Simulation summary

Within r²SCAN, a P interstitial (P(i)) in Ni2Al3 (P-3m1) (other low-energy position, P in place of a host Al pushed off-site, P neighbors Ni ×5 and Al ×4, P offset 0.19 Å from the nearest regular Al lattice site) is found to have a shortest P-Ni interatomic distance of 2.27 angstrom and a shortest P-Al interatomic distance of 2.54 angstrom.